DFT results

Formula & Case & Theory & Remark & Ordinary component of the high-frequency dielectric tensor, E ⊥ c & εzz^∞ (z ∥ c) \\
\hline
Al0.75Sc0.25N (wurtzite), Zn content 2.08% and Si content 2.08% of cation sites & stress-free, Al34Sc12SiZnN48 SQS supercell, one configuration & DFT-PBEsol & the same calculation in r2SCAN+rVV10 missed its lab check & 5.25 & 5.52 \\
AlN (wurtzite), Zn content 16.7% and Hf content 16.7% of cation sites & (0001) epitaxial film, -3% biaxial strain, alloy modeled by one Al32Zn8Hf8N48 SQS & r2SCAN+rVV10 & this method missed its lab check & 5.07 & 5.31 \\